DFT results

Formula, Space group, Case, Functional, Result, experiment
half-Heusler TiCoAs, F-43m, -, LDA, calculated Eg^dir 2.145 eV, -
Cd2SnGeP4, I-4, -, revTPSS, calculated Eg^dir 0.763 eV, -
Ba₂Cu₃AgO₄, C2/m, -2% uniaxial strain along [010], LDA, calculated Eg^dir 1.584 eV, -
Ga₂Sc₂AlN₅, R3m, -, HSE, calculated Eg^dir 2.584 eV; orientationally averaged effective hole mass (harmonic average) 0.686 m_0, -
yttrium scandate, Imma, at 15 GPa, r2SCAN0, calculated Eg^dir 6.689 eV, -
Mg₂SnS₃O, Cm, -, DD-r2SCANH, calculated Eg^dir 1.983 eV, -
HfPbGe₂O₈, P2/m, on the lattice of HfSnGe2O8, DD-r2SCANH, calculated Eg^dir 3.367 eV, -
MgZnS₂, P3m1, -1.2% biaxial strain in the (0001) plane, DD-RSH-CAM, calculated Eg^dir 4.452 eV, -
NaAlSe₂, C2, -, r²SCAN, calculated Eg^dir 3.376 eV, -
Sc2O2Se, P-3m1, -, AM05, calculated Eg^dir 2.057 eV, -
BaCuAgGeS₃Se, P1, on the lattice of SrCuAgGeS3Se, GGA-PBEsol, calculated Eg^dir 0.846 eV, -
In₃AlPAs₃, Pmm2, at 1 GPa, HSE, calculated Eg^dir 1.123 eV, -
magnesium titanate, R32, on the lattice of MgHfO3, TASK, calculated Eg^dir 2.236 eV, unstrained MgTiO3 (R-3): band gap 3.7 eV (298 K)
In₃Ga₅P₂As₆, R3m, at 3 GPa, HSE, calculated Eg^dir 0.874 eV, -
Ba₂ScAuO₄, P4/mmm, -, LDA, calculated Eg^dir 1.897 eV, -
Cs₂NaIrF₆, Fm-3m, -, LDA, calculated Eg^dir 2.193 eV, -
MgHgS₂, R3m, at 2 GPa, PBEsol0, calculated Eg^dir 2.357 eV, -
GaAl2P3, P3m1, -1.6% uniaxial strain along [0001], DD-r2SCANH, calculated Eg^dir 2.964 eV, -
NaLi2BiCl6, R3, -, AM05, calculated Eg^dir 4.007 eV, -
In₃Ga₂P₅, R3m, -, SG4, calculated Eg^dir 0.560 eV, -
Ti₃Pt₃PbSi₂, Imm2, on the lattice of Ti3Pt3GeSi2, HSE, calculated Eg^dir 1.715 eV, -
lithium fluoride, Fm-3m, -1.6% biaxial strain in the (110) plane, HSE, calculated Eg^dir 11.63 eV, unstrained LiF (Fm-3m): band gap 14.0 eV (approximate value)
Cs₂LiTlCl₆, Fm-3m, -, HSE, calculated Eg^dir 2.873 eV, -
Mg₃Zn₃S₅Se, P3m1, -, GGA-PBEsol, calculated Eg^dir 1.886 eV, -
AlGaSe5, I-4, at 1.5 GPa, MS0, calculated Eg^dir 2.160 eV, -
ZrTe₂S₆, C2/m, -, rVV10, calculated Eg^dir 1.083 eV, -
Mg₂ZnO₃, P-6m2, "+2% biaxial strain in the (0001) plane, other dimensions held", evGW@r2SCAN, calculated Eg^dir 5.271 eV, -
SeP2O6F2, P-3, -, SCAN+rVV10, calculated Eg^dir 4.268 eV, -
NaLaIn2I6, R3, -, GW (G0W0@r2SCAN), calculated Eg^dir 4.459 eV, -
BeZn₄Se₂Te₃, Cm, -, evGW0@r2SCAN, calculated Eg^dir 2.625 eV, -
HfTiGe₂O₈, Pmmm, -, DD-RSH-CAM, calculated Eg^dir 4.229 eV, -
CdPb₂Zn₂Se₅, R3m, on the lattice of CdHg2Zn2Se5, HSE, calculated Eg^dir 1.663 eV, -